Computed values

Li2TiCl6 (space group R-3) | hybrid DFT (HSE06) | theoretical band gap 3.41 eV
Pt3Rh3Fe2 (space group Pmmm, #47) | DFT (r2SCAN) | volume 14.1 Å³ per atom